DFT results

With SG4, we obtain for ordered Hf₀.₅Zr₁.₅Se₃ (space group R3) (remark: doubtful: it includes the strain energy of another functional's geometry) a mixing enthalpy with respect to R3̄ Hf₂Se₃ and R3̄ Zr₂Se₃ of 0.386 meV per atom.